Calculated properties

Q: What does r²SCAN give for triclinic CaBO3 in P1, No. 1 (remark: doubtful)?
A: The hole mass (harmonic mean over directions) is 2.789 m_e.

Q: What does PBEsol give for CsMg4P2As in P4/mmm (remark: without LO-TO splitting)?
A: The highest zone-center phonon frequency is 346 cm-1.

Q: What does r2SCAN+SOC give for FrTl2Cl3 in I4/mmm?
A: The theoretical band gap is 3.27 eV.

Q: What does HSE06+BSE give for Mg2Zn3O5 in I-4m2 (-3% biaxial strain in the (001) plane)?
A: The binding energy of the lowest direct exciton is 0.491 eV and the energy of the lowest bright exciton is 2.601 eV.

Task: estimate the HSE06 result for trigonal Pb2Sn4Se5Te in P3m1, No. 156.
Answer: theoretical smallest direct gap 0.402 eV

Q: What does r2SCAN+SOC give for tetragonal Ba2SrCa7Mg2 in I4mm, No. 107?
A: The formation energy is 0.00 eV/atom.

Q: What does LDA give for trigonal TiSi2C3 in P3m1, No. 156 (remark: doubtful: it includes the strain energy of another functional's geometry)?
A: The formation energy is -0.15 eV/atom.

Task: estimate the HSE06 result for cubic TiNbAl4 in F-43m, No. 216 (on the lattice of LuNbAl4).
Answer: density of states within about 0.2 eV of the Fermi level 0.373 states/eV per atom